1. LiAsClF₅ in No. 1: r²SCAN+rVV10 formation energy -2.31 eV per atom
2. Hg₂SeS₃O₁₄ in No. 7: HSE06+D3 formation energy -0.96 eV per atom
3. Ba₂PtHg in No. 225, (100) surface plane: r2SCAN meta-GGA work function 2.31 eV
4. Ga11As9Te2 in P3m1: r2SCAN meta-GGA magnetic moment 0.00 μB per atom